Computed values

α-cristobalite SiO2(101) with 4.9 single silanols per nm², band of the Si-O stretch of OH bonded to Si (mixed with the motion of the slab's own bonds; the lower in wavenumber of 2 such; 2 modes per cell) at the reacting site after the step O-H* + SiMe3(NEt2) → O-SiMe2(NEt2)* + CH4, 1.6 nm² cell; DFT-PBEsol (remark: the product may have lower forms); mean bond length ⟨r⟩ of the stretching bonds: 1.639 Å